r2SCAN meta-GGA run on Rb4SrNp3O12 in Im-3m finished: calculated band gap E_g = 1.7 eV
GW (G₀W₀@r²SCAN) run on orthorhombic BiO7Y3 in Cmcm finished: calculated band gap E_g = 3.3 eV
HSE06 hybrid DFT run on monoclinic Cs2F12Fe3Zn in C2/m finished: calculated band gap E_g = 1.2 eV
HSE06 hybrid DFT run on monoclinic F5KNp in C2/c finished: calculated band gap E_g = 4.1 eV
r2SCAN meta-GGA run on monoclinic Ca2CuSi in P2_1/m finished: calculated band gap E_g = 0.0 eV
r2SCAN meta-GGA run on tetragonal Ca2Pd3RhSn4 in P-4m2 finished: calculated band gap E_g = 0.0 eV
HSE06 hybrid DFT run on monoclinic BaCuIrO6 in C2 finished: calculated band gap E_g = 1.7 eV
r²SCAN+U+rVV10 run on rhombohedral Br9KMn3Rb2 in R-3m finished: calculated band gap E_g = 3.9 eV
r2SCAN meta-GGA run on klebelsbergite (H2O10SSb4) finished: calculated band gap E_g = 3.9 eV
HSE06 hybrid DFT run on monoclinic PaSe4Tl2Y in P2/m finished: calculated band gap E_g = 0.0 eV
HSE06 hybrid DFT run on hexagonal At3Br3Zr2 in P-62m finished: calculated band gap E_g = 0.8 eV
r2SCAN meta-GGA run on hexagonal NiTe2Y3Zr3 in P-62m finished: calculated band gap E_g = 0.0 eV
HSE06 hybrid DFT run on orthorhombic BCaO4Sc in Pnma finished: calculated band gap E_g = 6.2 eV
HSE06 hybrid DFT run on BaGeF6 in R-3m finished: calculated band gap E_g = 8.6 eV
HSE06 hybrid DFT run on monoclinic HfO7Si2Sr in C2 finished: calculated band gap E_g = 6.9 eV
HSE06 hybrid DFT run on triclinic As2InKO7 in P-1 finished: calculated band gap E_g = 4.8 eV